Simulation summary

formula  symmetry  theory  DD-r2SCANH minimum direct gap minus fundamental gap [eV]
Na2ZnS2  Ibam  DD-r²SCANH with spin-orbit coupling  0.00
Tl2BeGeTe4  I-42m  DD-r²SCANH with spin-orbit coupling  0.03